Calculated properties

[r2SCAN] cubic Ge1 W1 (P2₁3, no. 198), isolated As impurity: As solution enthalpy = 0.06 eV, As dissolution enthalpy under solute-saturated conditions = 0.23 eV, As solute misfit volume ΔV = 0.4 Å3, enthalpy of solution at saturation relative to that from the pure element = 0.16 eV
[r2SCAN] WSi2 (C2/m), dilute As solute: As solution enthalpy = 1.20 eV, As dissolution enthalpy under solute-saturated conditions = 1.23 eV, As solute misfit volume ΔV = 3.2 Å3, enthalpy of solution at saturation relative to that from the pure element = 0.03 eV